Simulation summary

AcAg2BSeS3 (P1) by AM05 (remark: doubtful: it includes the strain energy of another functional's geometry) => energy of mixing from AcAg2BS4 and AcAg2BSe4 in the I222 structure 3.919 meV/atom